Simulation summary

Task: estimate the r²SCAN result for Al$_{3}$InZnAs$_{4}$Se (#160) (temperature: 300).
Answer: c-axis lattice thermal conductivity at 300 K from the Boltzmann transport equation with r2SCAN 8.29 W/m·K